Task: estimate the r2SCAN+rVV10 result for Zn2SiTe4 (I-42m).
Answer: zz component of the Zn electric-field-gradient tensor in its principal axis system 0.29 ×10²¹ V/m², quadrupole asymmetry parameter for zinc 0.00, unsigned quadrupole coupling constant (QCC) of Zn 0.846 MHz, position of the highest-frequency peak in the zinc NQR spectrum 0.254 MHz, zz component of the Si electric-field-gradient tensor in its principal axis system 0.158 ×10²¹ V/m² and quadrupole asymmetry parameter for silicon 0.00

Q: What does r2SCAN+rVV10 give for Ba2HfSeS3 (Immm)?
A: The zz component of the Ba electric-field-gradient tensor in its principal axis system is -5.88 ×10²¹ V/m², the quadrupole asymmetry parameter for barium is 0.03, the unsigned quadrupole coupling constant (QCC) of Ba is 33.6 MHz, the position of the highest-frequency peak in the barium NQR spectrum is 16.8 MHz, the zz component of the Hf electric-field-gradient tensor in its principal axis system is 9.58 ×10²¹ V/m² and the quadrupole asymmetry parameter for hafnium is 0.33.

Task: estimate the DFT-r2SCAN result for Sr3CuZn3 (C2/m).
Answer: zz component of the Cu electric-field-gradient tensor in its principal axis system 1.84 ×10²¹ V/m², quadrupole asymmetry parameter for copper 0.90, unsigned quadrupole coupling constant (QCC) of Cu 9.80 MHz and position of the highest-frequency peak in the copper NQR spectrum 5.52 MHz

Q: What does DFT-r2SCAN give for ThReB4 (Cmmm)?
A: The zz component of the Th electric-field-gradient tensor in its principal axis system is 17.1 ×10²¹ V/m², the quadrupole asymmetry parameter for thorium is 0.56, the unsigned quadrupole coupling constant (QCC) of Th is 1288 MHz, the position of the highest-frequency peak in the thorium NQR spectrum is 366 MHz, the zz component of the Re electric-field-gradient tensor in its principal axis system is -2.80 ×10²¹ V/m² and the quadrupole asymmetry parameter for rhenium is 0.89.